Calculated properties

Calculations on InAlP2(110) contacted by erbium monosilicide with r²SCAN yield an interfacial energy of -0.41 J m-2.

Calculations on Ga2AsSb(110) contacted by lithium with r²SCAN yield an interfacial energy of -2.83 J m-2.

With r²SCAN, we obtain for silicon(111) contacted by rhenium monosilicide, with Zn segregation an interfacial energy of 0.91 J m-2.

With r²SCAN, we obtain for gallium nitride (000-1) contacted by ScRe2 an interfacial energy of 0.20 J m-2.

Calculations on gallium nitride (0001) contacted by niobium digermanide with r²SCAN yield an interfacial energy of 2.00 J m-2.

Calculations on AlGaN2(10-10) contacted by Pd2Ge with r²SCAN yield an interfacial energy of 2.00 J m-2.

With r²SCAN, we obtain for AlGaN2(0001) contacted by Zr2Rh an interfacial energy of -0.72 J m-2.

With r²SCAN, we obtain for silicon(100) contacted by zirconium monosilicide, with Pt segregation an interfacial energy of 1.19 J m-2.

Calculations on YAs on SiGe(001) with r²SCAN yield an interfacial energy of 1.02 J m-2.

Calculations on CdZnTe2(001) contacted by tantalum disilicide with r²SCAN yield an interfacial energy of 1.55 J m-2.

With r²SCAN, we obtain for SiGe(110) contacted by YGa an interfacial energy of -0.14 J m-2.

Calculations on PtTe2 on 6H-SiC(0001) with r²SCAN yield an interfacial energy of 0.92 J m-2.